Q: What does r²SCAN give for W2Mn5AlB2 [P4/mbm]?
A: The W 5d projected DOS at the Fermi level (states/eV per W atom) is 0.52, the Mn 3d projected DOS at the Fermi level (states/eV per Mn atom) is 0.70, the Al 3p projected DOS at the Fermi level (states/eV per Al atom) is 0.14 and the B 2p projected DOS at the Fermi level (states/eV per B atom) is 0.11.